Calculated properties

## In<sub>11</sub>Ni<sub>15</sub>La<sub>2</sub> (Cm)
r2SCAN results
mean atomic volume: 16 Å^3/atom

## Rh4Al13 (C2/m)
r2SCAN results
enthalpy of formation: -0.7 eV atom⁻¹

## rock-salt CaO (Fm-3m), interstitial P
the study of a defect (r2SCAN, against HSE06's band edges) results
energy of formation of the defect with the Fermi energy at the gap centre, in the growth limit that favours it: 6.11 eV
energy to form the interstitial from its elemental reservoir at a mid-gap Fermi level: 5.78 eV

## Ni<sub>6</sub>MoHf(0001) surface (P-6m2)
r2SCAN results
H<sub>2</sub> adsorption energy ΔE<sub>ads</sub> in the molecular state from r2SCAN: -0.42 eV

## Ti4Ni2O (Fd-3m), (111) surface, slab: large
RPBE results
DFT-RPBE adsorption energy E<sub>ads</sub> of Cl: -2.49 eV

## Zn<sub>9</sub>Rh<sub>2</sub>Pr (I4<sub>1</sub>/amd)
r2SCAN+rVV10 results
enthalpy of formation: -0.4 eV atom⁻¹

## PtSe<sub>4</sub>(100) surface (P2<sub>1</sub>/c)
RPBE results
remark: on (100), next to Se
activation barrier E<sub>a</sub> for dissociating gaseous CO<sub>2</sub> on the surface, calculated with the RPBE functional: 3.588 eV
transition-state energy E<sub>TS</sub> for dissociative adsorption of CO<sub>2</sub> with the RPBE functional: 3.59 eV

## Sn<sub>2</sub>NaP<sub>3</sub> (Cmc2<sub>1</sub>)
r2SCAN results
mean atomic volume: 27 Å^3/atom

## alpha-manganese molybdate (C2/m)
r2SCAN results
computed minimum direct band gap: 1.94 eV

## MoSnO<sub>2</sub> (P3m1)
rev-vdW-DF2 results
computed E<sub>gap</sub>: 0.0 eV

## Al<sub>2</sub>LaGe<sub>2</sub> (P-3m1)
r2SCAN results
net magnetic moment μ: 0.0 μ_B/atom

## Hf<sub>3</sub>Lu<sub>4</sub>O<sub>12</sub> (P-1)
r2SCAN results
net magnetic moment μ: 0.0 μ_B/atom